First-principles data

Within HSE06 ΔSCF on r2SCAN geometries, an O-site vacancy paired with F replacing O in zircon (ZrSiO₄) (charge +1, atom: O with 1 Si at 1.65 Å and 2 Zr at 2.14 to 2.25 Å, 2.4 Å from the defect) (remark: such values missed their lab check) is found to have an O 1s core-level shift relative to the perfect crystal of 0.43 eV.